Relaxed structures from a DFT study of an O vacancy near the interface of HfO2/SiO2 on Si(001) (model 2)

They can include metastable forms and reference structures, such as a clean host or a free molecule. Learned potentials proposed many of the starting structures, and made any amorphous part.

A periodic cell (H4Hf33O129Si122, charge +1, net moment 1 μB), relaxed in HSE06:
288
Lattice="10.8885 0 0 0 10.8885 0 -0.2638 -0.329 39.0348" pbc="T T T"
O 7.983 8.016 0.238
O 2.75 8.082 0.328
O 2.653 2.632 0.43
Si 9.056 9.194 0.634
Si 7.352 1.596 0.726
Si 1.668 6.916 0.708
Si 6.865 6.92 0.724
Si 3.85 9.21 0.797
Si 1.562 1.493 0.867
Si 3.768 3.727 0.895
Si 8.93 3.385 0.961
Si 10.789 8.039 1.821
Si 5.472 2.516 1.928
Si 8.029 5.279 1.976
Si 10.783 2.565 2.134
Si 5.381 8.054 2.131
Si 2.672 10.745 2.089
Si 8.111 10.751 2.123
Si 2.642 5.331 2.159
Si 9.473 6.654 3.274
Si 1.229 9.359 3.329
Si 4.092 1.211 3.375
Si 6.705 3.925 3.373
Si 9.516 1.144 3.487
Si 1.228 3.985 3.455
Si 4.048 6.652 3.471
Si 6.706 9.439 3.466
Si 2.675 2.584 4.704
Si 8.098 2.567 4.719
Si 2.617 8.027 4.716
Si 8.116 8.009 4.691
Si 5.373 5.258 4.787
Si 10.764 5.343 4.763
Si 10.849 10.673 4.804
Si 5.351 10.762 4.819
Si 1.332 1.2 6.076
Si 6.742 1.237 6.114
Si 3.996 3.922 6.127
Si 9.43 3.935 6.094
Si 6.755 6.647 6.073
Si 1.275 6.674 6.094
Si 9.45 9.338 6.12
Si 3.968 9.373 6.106
Si 10.831 2.562 7.406
Si 2.627 5.304 7.446
Si 5.359 7.995 7.417
Si 8.084 10.733 7.443
Si 5.384 2.58 7.471
Si 8.082 5.293 7.452
Si 10.816 7.999 7.473
Si 2.641 10.737 7.47
Si 4.024 1.201 8.792
Si 9.461 1.214 8.774
Si 1.276 3.927 8.785
Si 6.736 3.952 8.83
Si 9.448 6.635 8.805
Si 3.997 6.656 8.807
Si 6.718 9.35 8.777
Si 1.274 9.371 8.821
Si 2.666 2.576 10.112
Si 10.787 5.264 10.146
Si 8.082 7.996 10.141
Si 5.367 10.709 10.125
Si 10.759 10.705 10.14
Si 8.145 2.6 10.153
Si 5.353 5.301 10.17
Si 2.644 8.022 10.181
Si 1.269 1.199 11.388
Si 6.769 1.184 11.409
Si 4.015 3.911 11.51
Si 1.234 6.635 11.483
Si 6.734 6.652 11.517
Si 9.402 9.348 11.535
Si 4.023 9.388 11.534
Si 9.478 3.951 11.591
Si 2.584 -0.105 12.78
Si 0.026 2.526 12.829
Si 5.445 2.506 12.774
Si 2.603 5.283 12.808
Si 8.046 5.304 12.938
Si 5.428 8.046 12.883
Si 10.745 7.954 12.878
Si 8.039 10.754 12.855
Si 9.498 1.189 14.13
Si 3.969 1.264 14.097
Si 4.012 6.635 14.1
Si 1.259 9.373 14.113
Si 6.724 3.824 14.246
Si 1.368 3.863 14.244
Si 6.668 9.492 14.326
Si 9.341 6.698 14.364
Si 4.957 4.904 15.323
Si 3.385 3.13 15.421
Si 10.522 4.931 15.38
Si 2.818 8.181 15.363
Si 8.37 2.668 15.533
Si 4.878 10.549 15.534
Si 10.647 10.544 15.458
Si 8.283 8.467 15.689
O 9.41 3.865 15.918
O 3.877 9.306 15.91
O 9.526 9.474 16.03
H 0.401 0.285 16.645
O 2.11 7.461 16.643
H 5.255 5.248 16.743
O 0.419 5.348 16.726
O 8.028 1.887 16.928
O 5.063 0.406 16.986
O 3.792 2.723 16.994
O 7.562 8.316 17.182
Si 1.183 6.486 17.501
Si 4.644 1.689 17.888
O 0.024 7.392 18.173
Si 7.59 1.454 18.418
O 2.102 5.633 18.538
O 7.572 10.705 18.517
O 6.073 2.061 18.605
Si 7.57 9.097 18.599
O 3.58 1.475 19.127
O 3.92 7.389 19.082
O 8.863 8.569 19.449
O 4.138 9.929 19.387
O 8.635 2.03 19.525
O 6.326 8.537 19.515
Si 10.342 7.904 19.568
Si 3.064 6.159 19.696
Si 4.752 8.525 19.862
Si 3.627 0.313 20.206
O 4.138 5.112 20.255
O 0.556 8.775 20.296
O 9.973 6.589 20.515
O 10.48 3.768 20.561
O 6.741 5.798 20.716
Si 9.646 2.368 20.764
O 2.22 -0.143 20.925
O 10.718 1.114 20.942
O 2.022 6.567 20.904
Si 5.402 5.085 21.255
O 4.237 8.361 21.417
O 4.563 0.672 21.46
Hf 8.229 6.731 21.587
O 5.602 3.55 21.669
Hf 1.967 8.506 21.682
Hf 0.22 5.244 21.767
O 6.975 10.499 21.777
Si 1 0.522 21.869
O 8.797 2.408 22.159
O 9.064 8.684 22.251
Si 5.645 0.224 22.524
O 6.787 7.94 22.588
O 9.133 5.452 22.702
Si 7.637 9.342 22.7
O 0.675 10.008 22.669
O 5.067 5.731 22.776
O 1.628 1.584 22.866
O 0.558 7.338 22.953
O -0.033 3.787 23.087
O 2.043 5.01 23.108
O 6.008 1.486 23.49
O 2.896 8.174 23.505
Hf 5.389 3.573 23.601
Hf 4.902 7.721 23.587
O 5.32 9.966 23.656
Hf 9.082 3.323 23.872
Hf 10.369 8.822 23.945
Hf 1.61 3.173 24.063
O 7.978 9.952 24.165
O 3.677 2.818 24.288
O 7.184 3.971 24.295
Hf 1.968 6.538 24.43
O 8.95 7.683 24.901
Hf 6.617 0.384 25.236
O 8.235 1.84 25.226
O -0.153 2.401 25.154
O 3.819 6.552 25.164
O 6.149 7.492 25.239
O 0.641 5.255 25.352
O -0.01 10.236 25.355
O 0.651 7.833 25.589
O 5.228 4.344 25.854
O 9.101 4.464 25.895
O 2.015 3.336 26.078
Hf 9.94 6.337 26.067
Hf 9.773 0.823 26.212
O 5.819 1.932 26.219
Hf 3.89 2.723 26.399
Hf 7.179 3.531 26.413
Hf 7.524 8.573 26.352
O 5.679 9.993 26.43
O 8.175 10.519 26.571
Hf 5.218 6.268 26.705
Hf 0.205 3.736 26.93
Hf 1.084 9.378 27.031
O 3.241 0.942 27.153
O 2.974 8.886 27.296
O 9.047 7.645 27.396
O 6.856 5.18 27.521
O 9.674 2.341 27.596
O 10.681 5.567 27.832
O 6.371 7.735 27.791
O 0.01 0.047 27.867
Hf 4.485 10.175 28.133
O 3.835 6.166 28.17
O 3.761 3.446 28.27
O 7.3 2.761 28.389
O 1.054 2.753 28.463
O 0.772 8.079 28.502
Hf 2.75 1.72 29.081
O 6.418 10.127 29.114
O 4.679 1.012 29.222
Hf 9.941 7.105 29.225
Hf 2.73 7.634 29.197
Hf 10.379 1.517 29.324
O 2.589 10.437 29.366
Hf 7.127 4.516 29.509
O 4.448 8.578 29.531
Hf 6.602 1.243 29.677
O 8.835 5.475 29.749
Hf 6.402 8.135 29.824
Hf 4.068 4.718 29.897
O 8.67 0.675 30.028
O 5.868 6.045 29.951
O 8.535 8.366 29.997
O 5.603 3.289 30.216
O 1.199 1.227 30.41
O 2.608 5.952 30.409
O 2.869 3.148 30.71
O 10.354 2.994 30.867
O -0.209 6.559 30.997
O 1.993 8.249 31.021
O -0.193 9.951 31.128
Hf 1.796 10.239 31.235
Hf 8.787 10.007 31.349
O 7.742 3.887 31.441
O 6.554 1.223 31.62
Hf 9.655 4.835 31.564
O 6.875 9.069 31.708
Hf 1.273 2.831 31.805
O 4.838 4.757 32.13
Hf 1.552 6.61 32.206
Hf 6.095 3.028 32.293
O 3.501 10.069 32.283
O 0.746 4.663 32.364
O 5.385 7.405 32.711
O 1.571 1.027 32.816
O 4.2 1.547 33.193
Si 4.705 5.995 33.205
Si 6.321 8.633 33.181
O 9.004 5.384 33.309
O 8.849 10.284 33.327
O 3.142 6.264 33.36
Si 4.25 -0.157 33.511
O 0.555 7.507 33.632
Si 2.676 1.47 33.939
O 5.549 9.899 33.885
O 2.066 2.97 34.178
O 6.398 3.202 34.221
O 7.529 8.288 34.202
O 5.61 5.664 34.495
Si 8.599 9.453 34.701
O 3.158 0.157 34.761
Si 9.308 5.056 34.847
O 10.369 3.78 34.86
Si 6.391 4.447 35.238
Si 0.058 7.556 35.155
O 9.99 8.858 35.301
Si 0.979 3.468 35.376
O 7.935 4.749 35.632
O 10.027 6.285 35.573
O 7.892 10.253 35.926
O 1.642 4.748 36.016
O 1.357 7.423 36.136
O 0.941 2.093 36.219
O 5.53 4.252 36.58
Si 1.948 6.098 36.875
O 9.465 1.083 36.969
O 3.568 6.139 37.007
Si 8.363 -0.042 37.36
Si -0.046 1.726 37.475
Si 4.73 5.181 37.634
H 10.586 3.022 38.127
O 7.146 0.661 38.196
O 1.159 5.886 38.278
O 9.058 9.691 38.275
O 5.804 6.084 38.426
O 0.681 0.671 38.461
O 4.004 4.115 38.574
H 4.207 9.467 38.616

A periodic cell (H4Hf33O129Si122), relaxed in HSE06:
288
Lattice="10.8885 0 0 0 10.8885 0 -0.2638 -0.329 39.0348" pbc="T T T"
O 8.014 8.005 0.158
O 2.746 2.582 0.288
O 2.792 8.06 0.259
Si 9.09 9.183 0.533
Si 1.657 1.409 0.58
Si 7.46 1.653 0.609
Si 1.693 6.896 0.589
Si 6.896 6.905 0.631
Si 9.046 3.461 0.707
Si 3.902 9.181 0.714
Si 3.799 3.724 0.774
Si 10.825 8.028 1.724
Si 5.529 2.528 1.8
Si 10.853 2.502 1.871
Si 8.078 5.258 1.869
Si 2.714 10.738 1.965
Si 8.146 10.761 2.007
Si 2.659 5.304 2.052
Si 5.426 8.032 2.054
Si 4.139 1.21 3.25
Si 9.507 6.643 3.175
Si 1.274 9.354 3.222
Si 9.587 1.15 3.334
Si 1.249 3.917 3.298
Si 6.748 3.923 3.276
Si 4.073 6.627 3.371
Si 6.749 9.439 3.367
Si 2.714 2.569 4.591
Si 8.155 2.555 4.606
Si 10.803 5.297 4.635
Si 2.652 8.014 4.62
Si 8.158 8.006 4.599
Si 5.414 5.247 4.692
Si 0.003 10.68 4.69
Si 5.385 10.759 4.715
Si 1.375 1.192 5.983
Si 6.788 1.226 6.011
Si 4.032 3.908 6.029
Si 9.469 3.924 6.003
Si 1.307 6.643 5.986
Si 6.79 6.644 5.984
Si 9.494 9.341 6.022
Si 4.005 9.364 6.014
Si -0.018 2.552 7.324
Si 5.393 7.989 7.338
Si 5.425 2.567 7.381
Si 2.666 5.291 7.359
Si 8.118 5.285 7.367
Si -0.037 7.982 7.376
Si 2.676 10.725 7.388
Si 8.123 10.724 7.36
Si 4.061 1.19 8.716
Si 9.497 1.206 8.701
Si 1.313 3.918 8.711
Si 4.03 6.646 8.732
Si 9.48 6.63 8.729
Si 6.754 9.343 8.704
Si 1.307 9.355 8.741
Si 6.769 3.942 8.754
Si 2.701 2.565 10.048
Si 8.177 2.591 10.088
Si -0.067 5.257 10.077
Si 5.387 5.292 10.105
Si 2.675 8.01 10.115
Si 8.111 7.988 10.081
Si 5.401 10.699 10.061
Si 10.793 10.693 10.074
Si 1.3 1.192 11.335
Si 6.799 1.177 11.355
Si 1.263 6.625 11.427
Si 4.048 3.902 11.455
Si 9.509 3.946 11.531
Si 6.761 6.644 11.47
Si 9.431 9.343 11.48
Si 4.055 9.378 11.477
Si 5.478 2.497 12.731
Si 2.618 10.773 12.731
Si 0.052 2.522 12.785
Si 2.633 5.273 12.761
Si 10.77 7.944 12.828
Si 5.448 8.035 12.847
Si 8.065 10.747 12.814
Si 8.079 5.297 12.895
Si 9.519 1.189 14.096
Si 4 1.253 14.06
Si 4.027 6.624 14.075
Si 1.289 9.36 14.063
Si 6.76 3.812 14.211
Si 1.4 3.858 14.209
Si 9.368 6.696 14.332
Si 6.689 9.487 14.296
Si 4.985 4.887 15.286
Si 3.413 3.112 15.399
Si 10.566 4.941 15.361
Si 2.824 8.167 15.351
Si 10.679 10.536 15.408
Si 8.407 2.666 15.529
Si 4.895 10.542 15.519
Si 8.302 8.471 15.677
O 9.453 3.867 15.88
O 3.895 9.293 15.867
O 9.559 9.469 15.98
H 0.443 0.278 16.587
O 2.095 7.486 16.637
H 5.29 5.238 16.702
O 0.46 5.368 16.702
O 8.076 1.911 16.937
O 5.058 0.393 16.973
O 3.799 2.697 16.97
O 7.581 8.342 17.164
Si 1.196 6.499 17.527
Si 4.652 1.676 17.892
O 0.028 7.367 18.222
Si 7.618 1.469 18.431
O 7.587 10.72 18.497
O 6.09 2.065 18.573
O 2.131 5.656 18.552
Si 7.578 9.108 18.602
O 3.602 1.488 19.142
O 3.899 7.43 19.11
O 8.882 8.598 19.428
O 4.133 9.961 19.423
O 6.315 8.557 19.492
O 8.638 2.042 19.558
Si 10.338 7.902 19.618
Si 3.058 6.197 19.742
Si 4.747 8.553 19.899
Si 3.616 0.339 20.25
O 4.146 5.166 20.3
O 0.556 8.784 20.326
O 10.456 3.805 20.61
O 9.947 6.603 20.575
Si 9.628 2.404 20.829
O 6.745 5.807 20.809
O 2.004 6.585 20.94
O 2.203 -0.089 20.968
O 10.705 1.155 21.019
Si 5.386 5.118 21.334
O 4.56 0.685 21.501
O 4.248 8.385 21.452
O 5.537 3.572 21.73
Hf 8.237 6.727 21.704
Hf 1.933 8.523 21.758
O 6.96 10.481 21.758
Si 0.991 0.561 21.946
Hf 0.217 5.253 21.86
O 8.756 2.456 22.204
O 9.082 8.66 22.268
Si 5.664 0.228 22.545
O 6.807 7.968 22.676
Si 7.679 9.371 22.708
O 0.664 10.034 22.724
O 9.166 5.468 22.816
O 5.051 5.767 22.842
O 1.618 1.611 22.953
O 0.552 7.384 23.016
O -0.041 3.749 23.125
O 2.002 5.039 23.173
O 6.039 1.497 23.494
O 2.909 8.194 23.554
Hf 5.366 3.529 23.667
Hf 4.908 7.723 23.663
O 5.372 9.992 23.71
Hf 9.078 3.333 23.954
Hf 10.342 8.884 24.075
O 8.11 10.073 24.097
Hf 1.585 3.207 24.171
O 7.163 3.99 24.316
O 3.643 2.804 24.366
Hf 1.934 6.581 24.51
O 8.934 7.747 25.027
O 3.796 6.559 25.215
Hf 6.653 0.379 25.257
O 8.231 1.864 25.299
O -0.165 2.425 25.252
O 6.127 7.501 25.328
O 0.635 5.245 25.412
O 0.039 10.273 25.465
O 0.634 7.852 25.657
O 5.181 4.342 25.913
O 9.071 4.492 25.944
O 5.798 1.936 26.18
O 2.01 3.328 26.193
Hf 9.946 6.348 26.163
Hf 9.765 0.843 26.326
Hf 7.142 3.589 26.434
Hf 3.876 2.686 26.483
Hf 7.454 8.55 26.506
O 5.685 10.012 26.477
O 8.176 10.479 26.569
Hf 5.139 6.26 26.795
Hf 0.195 3.707 27.072
O 3.28 0.891 27.244
Hf 1.159 9.458 27.199
O 3.035 8.757 27.335
O 8.93 7.551 27.523
O 6.821 5.223 27.563
O 9.692 2.333 27.721
O -0.007 0.052 27.928
O 10.681 5.556 27.909
O 6.213 7.752 27.895
Hf 4.467 10.091 28.171
O 7.199 2.797 28.343
O 3.774 6.118 28.258
O 3.797 3.377 28.39
O 0.71 8.059 28.538
O 1.069 2.667 28.573
O 6.415 10.076 29.134
Hf 2.779 1.705 29.222
Hf 9.874 7.122 29.336
Hf 2.687 7.617 29.264
O 2.314 10.274 29.256
O 4.603 0.839 29.406
Hf 10.442 1.373 29.503
Hf 6.567 1.267 29.593
Hf 7.119 4.487 29.569
O 8.561 0.728 29.659
O 4.372 8.579 29.679
O 8.828 5.44 29.788
Hf 6.319 8.088 29.948
Hf 4.052 4.648 30.047
O 5.846 5.983 30.018
O 8.456 8.376 30.137
O 5.626 3.158 30.307
O 2.644 5.959 30.519
O 1.372 1.238 30.611
O 10.436 10.422 30.83
O 2.857 3.157 30.878
O -0.203 6.446 31.034
O 10.414 2.84 31.093
O 1.832 8.216 31.073
Hf 1.56 10.178 31.259
Hf 8.451 10.283 31.258
O 7.797 3.815 31.416
O 6.972 1.1 31.529
Hf 9.651 4.718 31.605
O 6.682 9.218 31.711
Hf 1.307 2.695 32.104
O 4.892 4.687 32.173
O 3.279 10.447 32.158
Hf 1.526 6.518 32.252
Hf 6.106 2.832 32.367
O 0.759 4.585 32.498
O 5.379 7.383 32.577
O 4.706 1.566 33.043
O 1.009 0.726 33.071
Si 4.721 5.983 33.159
Si 6.122 8.718 33.158
O 8.795 10.349 33.224
O 8.985 5.421 33.308
Si 4.111 0.124 33.409
O 3.163 6.252 33.356
O 0.587 7.63 33.593
O 5.184 9.851 33.826
O 6.598 3.343 34.2
O 7.373 8.421 34.157
O 1.577 2.679 34.38
O 5.598 5.768 34.485
Si 1.563 0.952 34.599
Si 8.518 9.528 34.584
O 3.057 0.338 34.678
Si 9.232 5.207 34.873
O 10.191 3.89 35.037
Si 0.042 7.69 35.09
Si 6.406 4.566 35.207
O 9.937 8.974 35.187
Si 0.814 3.647 35.52
O 10.015 6.438 35.535
O 1.641 4.984 35.738
O 7.868 5.034 35.709
O 7.873 10.341 35.84
O 1.333 7.606 36.109
O 5.489 4.281 36.503
Si 1.952 6.232 36.738
O 9.73 0.927 36.823
Si 0.442 1.11 36.77
O 0.776 2.712 36.836
O 3.57 6.235 36.915
Si 8.488 -0.036 37.239
Si 4.709 5.242 37.533
O 1.043 0.451 38.128
O 7.336 0.757 38.078
O 1.176 5.92 38.14
O 9.105 9.658 38.167
H 9.129 3.478 38.337
O 5.802 6.115 38.344
O 3.965 4.2 38.486
H 4.264 9.425 38.529
